We ran rev-vdW-DF2 on the band of the antisymmetric Si-O stretch of O bonded to two Si (the higher in wavenumber of 2 such; one mode per cell) at the reacting site after the step O-H* + O-SiCl3* → (O)2SiCl2* + HCl (earlier: SiCl4 binds at O-H and loses Cl as HCl) on amorphous SiO2 slab bearing 4.1 OH per square nanometer of surface (1.5 nm² cell) (remark: one small patch, and a learned potential made the glass; the product may have lower forms) and found that its average bond length for the stretching mode is 1.640 Å.
We ran r2SCAN+rVV10 on the band of the antisymmetric C-H stretch of CH3 bonded to N (one mode per cell) at the reacting site after the step SiMe3(NMe2) → SiMe3* + NMe2* on clean alpha-Al2O3 (0001) (1.4 nm² cell) (remark: the product may have lower forms) and found that its average bond length for the stretching mode is 1.096 Å and its longitudinal interatomic force constant (Cartesian IFC) of the bond is 28.8 eV/Å².